[r²SCAN+rVV10 with HSE06 band edges] P63/mmc Nb2AlC(0001) on Fm-3m MgO(100) (remark: this method failed a lab check: a barrier's change between two metals on one substrate): n-type Schottky barrier = 2.68 eV, p-type Schottky barrier = 4.01 eV